{"formula": "a-InGaO (In:Ga = 1:1)", "case": "In atom (bonded to 5 O at 2.08 to 2.18 Å), defect-free, quenched sample 5", "xc": "DFT-r2SCAN", "remark": "such values missed their lab check, which had only other elements; a learned potential made the glass", "quadrupole coupling constant C_Q of ¹¹⁵In [MHz]": -183, "electric-field-gradient (EFG) asymmetry η": 0.74}
{"formula": "amorphous In-Ga-Zn-O (In:Ga:Zn = 3:1:1)", "case": "In atom (bonded to 6 O; 3.85 Å from the defect) at interstitial H (charge +1; as a hydroxyl; nearest metals Ga at 2.4 Å, In at 2.6 Å, In at 2.7 Å, Zn at 2.8 Å and In at 3.0 Å)", "xc": "LAK on r²SCAN geometries", "remark": "such values missed their lab check, which had only other elements; a learned potential made the glass", "quadrupole coupling constant C_Q of ¹¹⁵In [MHz]": 265}